First-principles data

trigonal CuYTe2 (space group P3m1) by r2SCAN meta-GGA => E_f -1.06 eV/atom
tetragonal IrCu2Sr2O5 (space group I4/mmm) by r2SCAN meta-GGA => E_f -1.63 eV/atom